{"compound": "D022 Al3Hf(112) with one adsorbed Cl atom per cell", "system": "116 Å² surface cell", "method": "PBEsol + SOC + Boltzmann transport", "remark": "the same calculation in r2SCAN missed its lab check on pure metals", "fraction of drift momentum lost in surface scattering, 1 - p (0 if specular)": 0.856, "excess resistivity × film thickness per surface, thick-film limit, mean over current directions [μΩ cm nm]": 22.89, "dρ/d(1/t) per surface in the thick-film limit, J ∥ [11-1] [μΩ cm nm]": 27.55, "dρ/d(1/t) per surface in the thick-film limit, J ∥ [1-10] [μΩ cm nm]": 18.23, "defect cross-section for diffuse scattering [Å²]": 16.0, "increase in ρt over the clean surface, normalized to 1 defect per nm² [μΩ cm nm]": 4.28}
{"compound": "hcp Ru(0001) with one adsorbed H atom per cell", "system": "101 Å² surface cell", "method": "PBEsol + Boltzmann transport", "remark": "the same calculation in r2SCAN missed its lab check", "fraction of drift momentum lost in surface scattering, 1 - p (0 if specular)": 0.105, "dρ/d(1/t) per surface in the thick-film limit [μΩ cm nm]": 0.76, "defect cross-section for diffuse scattering [Å²]": 7.2, "increase in ρt over the clean surface, normalized to 1 defect per nm² [μΩ cm nm]": 0.52}
{"compound": "face-centered cubic Rh(111) with one adsorbed Ti atom in each surface cell", "system": "slab supercell with a 100 Å² surface area per side", "method": "PBEsol + Boltzmann transport", "remark": "the same calculation in r2SCAN missed its lab check", "fraction of drift momentum lost in surface scattering, 1 - p (0 if specular)": 0.760, "dρ/d(1/t) per surface in the thick-film limit [μΩ cm nm]": 3.97, "defect cross-section for diffuse scattering [Å²]": 13.8, "increase in ρt over the clean surface, normalized to 1 defect per nm² [μΩ cm nm]": 0.72}
{"compound": "CsCl-type OsAl(110) with one adsorbed N atom per cell", "system": "102 Å² surface cell", "method": "PBEsol + SOC + Boltzmann transport", "remark": "the same calculation in r2SCAN missed its lab check on pure metals; the bare face reconstructs in this cell", "fraction of drift momentum lost in surface scattering, 1 - p (0 if specular)": 0.667, "excess resistivity × film thickness per surface, thick-film limit, mean over current directions [μΩ cm nm]": 7.75, "dρ/d(1/t) per surface in the thick-film limit, J ∥ [001] [μΩ cm nm]": 5.59, "dρ/d(1/t) per surface in the thick-film limit, J ∥ [1-10] [μΩ cm nm]": 9.90, "defect cross-section for diffuse scattering [Å²]": 19.6, "increase in ρt over the clean surface, normalized to 1 defect per nm² [μΩ cm nm]": 2.28}
{"compound": "CsCl-type RhAl(110) with one F adatom per surface cell", "system": "slab supercell with a 100 Å² surface area per side", "method": "PBEsol + Boltzmann transport", "remark": "the same calculation in r2SCAN missed its lab check on pure metals; a wider cell would probably scatter more", "fraction of drift momentum lost in surface scattering, 1 - p (0 if specular)": 0.258, "excess resistivity × film thickness per surface, thick-film limit, mean over current directions [μΩ cm nm]": 7.15, "dρ/d(1/t) per surface in the thick-film limit, J ∥ [001] [μΩ cm nm]": 8.15, "dρ/d(1/t) per surface in the thick-film limit, J ∥ [1-10] [μΩ cm nm]": 6.13, "defect cross-section for diffuse scattering [Å²]": 15.7, "increase in ρt over the clean surface, normalized to 1 defect per nm² [μΩ cm nm]": 4.33}
{"compound": "fcc Ir(100) roughened by a two-layer-high mound of about one monolayer of its own atoms", "system": "slab supercell with a 118 Å² surface area per side", "method": "r2SCAN + Boltzmann transport", "remark": "this method missed its lab check", "fraction of drift momentum lost in surface scattering, 1 - p (0 if specular)": 0.917, "dρ/d(1/t) per surface in the thick-film limit [μΩ cm nm]": 6.80}
{"compound": "C49 ZrSi2(001) with a flat, clean surface", "system": "p(1×1) cell", "method": "PBEsol + Boltzmann transport", "remark": "the same calculation in r2SCAN missed its lab check on pure metals", "fraction of drift momentum lost in surface scattering, 1 - p (0 if specular)": 0.278, "excess resistivity × film thickness per surface, thick-film limit, mean over current directions [μΩ cm nm]": 17.79, "dρ/d(1/t) per surface in the thick-film limit, J ∥ [100] [μΩ cm nm]": 23.19, "dρ/d(1/t) per surface in the thick-film limit, J ∥ [010] [μΩ cm nm]": 12.42, "pre-relaxation diffuseness 1 - p of electron scattering (0 if perfectly specular)": 0.270, "slope of film resistivity versus inverse thickness per surface, thick-film limit, if surface scattering were fully diffuse [μΩ cm nm]": 64.01}
{"compound": "L12 Al3Lu(111) roughened by 0.5 monolayer of its own atoms on random lattice sites", "system": "ensemble average over 2 supercells, each 120 Å² in surface area", "method": "PBEsol + Boltzmann transport", "remark": "the same calculation in r2SCAN missed its lab check on pure metals", "fraction of drift momentum lost in surface scattering, 1 - p (0 if specular)": 0.821, "dρ/d(1/t) per surface in the thick-film limit [μΩ cm nm]": 17.39}
{"compound": "C40 TaSi2(0001) with a flat, clean surface", "system": "p(1×1) cell", "method": "LAK + Boltzmann transport", "remark": "the same calculation in r2SCAN missed its lab check on pure metals", "fraction of drift momentum lost in surface scattering, 1 - p (0 if specular)": 0.112, "excess resistivity × film thickness per surface, thick-film limit, mean over current directions [μΩ cm nm]": 2.83, "surface-scattering resistivity × thickness per surface of a thick film, for transport along the more conductive of two perpendicular surface axes [μΩ cm nm]": 2.59, "additional resistivity × thickness (Δρ·t) due to one surface of a thick film, with current flowing along the higher-resistance of two perpendicular surface axes [μΩ cm nm]": 3.06, "pre-relaxation diffuseness 1 - p of electron scattering (0 if perfectly specular)": 0.091, "slope of film resistivity versus inverse thickness per surface, thick-film limit, if surface scattering were fully diffuse [μΩ cm nm]": 25.28}
{"compound": "Si-terminated fluorite NiSi2(111) with an ordered adlayer of one H atom per primitive surface cell", "system": "cut with its top layer 0.78 Å above the next (Ni) layer, primitive surface cell", "method": "LAK + Boltzmann transport", "remark": "the same calculation in r2SCAN missed its lab check on pure metals; the layer's order was imposed; the layer has no moiré or disorder to scatter from", "fraction of drift momentum lost in surface scattering, 1 - p (0 if specular)": 0.507, "dρ/d(1/t) per surface in the thick-film limit [μΩ cm nm]": 15.87}
{"compound": "silicon-terminated (110) surface of C49 TiSi2, flat and clean", "system": "termination whose next layer down is (Si) at a depth of 0.40 Å, minimal surface unit cell", "method": "PBEsol + Boltzmann transport", "remark": "the same calculation in r2SCAN missed its lab check on pure metals", "fraction of drift momentum lost in surface scattering, 1 - p (0 if specular)": 0.823, "excess resistivity × film thickness per surface, thick-film limit, mean over current directions [μΩ cm nm]": 44.80, "dρ/d(1/t) per surface in the thick-film limit, J ∥ [001] [μΩ cm nm]": 24.18, "dρ/d(1/t) per surface in the thick-film limit, J ∥ [1-10] [μΩ cm nm]": 65.44, "pre-relaxation diffuseness 1 - p of electron scattering (0 if perfectly specular)": 0.812, "slope of film resistivity versus inverse thickness per surface, thick-film limit, if surface scattering were fully diffuse [μΩ cm nm]": 54.47}
{"compound": "Pd/Si-terminated Fe2P-type Pd2Si(0001) roughened by a half-monolayer strip of its own atoms between two straight steps", "system": "cut with its top layer 1.75 Å above the next (Pd/Si) layer, termination variant 1, steps about 11.2 Å apart, 145 Å² surface cell", "method": "PBEsol + Boltzmann transport", "remark": "the same calculation in r2SCAN missed its lab check on pure metals", "fraction of drift momentum lost in surface scattering, 1 - p (0 if specular)": 0.573, "excess resistivity × film thickness per surface, thick-film limit, mean over current directions [μΩ cm nm]": 29.70, "(ρ − ρ_bulk)·t per surface of a thick film (current along [11-20], ∥ steps) [μΩ cm nm]": 20.20, "product of film thickness and extra resistivity from each surface of a thick film, in the [1-100] direction across the step edges [μΩ cm nm]": 39.08}
{"compound": "Al-terminated CsCl-type NiAl(100) under a thin melt-quenched Si3N4 layer", "system": "48×10¹⁸ atoms/m² layer, arithmetic mean of 2 samples, lateral supercell area 131 Å²", "method": "r2SCAN + Boltzmann transport", "remark": "this method missed its lab check on pure metals; a learned potential made the layer", "fraction of drift momentum lost in surface scattering, 1 - p (0 if specular)": 0.805, "dρ/d(1/t) per surface in the thick-film limit [μΩ cm nm]": 9.15}
{"compound": "D513 Ni2Al3(11-20) with one adsorbed O atom per cell", "system": "slab supercell with a 135 Å² surface area per side", "method": "PBEsol + Boltzmann transport", "remark": "the same calculation in r2SCAN missed its lab check on pure metals", "fraction of drift momentum lost in surface scattering, 1 - p (0 if specular)": 0.387, "excess resistivity × film thickness per surface, thick-film limit, mean over current directions [μΩ cm nm]": 10.75, "dρ/d(1/t) per surface in the thick-film limit, J ∥ [0001] [μΩ cm nm]": 12.71, "dρ/d(1/t) per surface in the thick-film limit, J ∥ [1-100] [μΩ cm nm]": 8.79, "defect cross-section for diffuse scattering [Å²]": 37.4, "increase in ρt over the clean surface, normalized to 1 defect per nm² [μΩ cm nm]": 10.38}
{"compound": "face-centered cubic Cu(110) with one adsorbed Ta atom in each surface cell", "system": "slab supercell with a 108 Å² surface area per side", "method": "PBEsol + Boltzmann transport", "remark": "the same calculation in r2SCAN missed its lab check", "fraction of drift momentum lost in surface scattering, 1 - p (0 if specular)": 0.629, "excess resistivity × film thickness per surface, thick-film limit, mean over current directions [μΩ cm nm]": 8.25, "dρ/d(1/t) per surface in the thick-film limit, J ∥ [1-10] [μΩ cm nm]": 8.08, "dρ/d(1/t) per surface in the thick-film limit, J ∥ [001] [μΩ cm nm]": 8.41, "defect cross-section for diffuse scattering [Å²]": 56.2, "increase in ρt over the clean surface, normalized to 1 defect per nm² [μΩ cm nm]": 7.36}
{"compound": "(110) surface of CsCl-type RuAl after random deposition of 4.0 Cl atoms per nm² and annealing", "system": "ensemble average over 2 supercells, each 101 Å² in surface area", "method": "r2SCAN + Boltzmann transport", "remark": "this method missed its lab check on pure metals", "fraction of drift momentum lost in surface scattering, 1 - p (0 if specular)": 0.599, "excess resistivity × film thickness per surface, thick-film limit, mean over current directions [μΩ cm nm]": 6.54, "dρ/d(1/t) per surface in the thick-film limit, J ∥ [001] [μΩ cm nm]": 3.34, "dρ/d(1/t) per surface in the thick-film limit, J ∥ [1-10] [μΩ cm nm]": 9.73}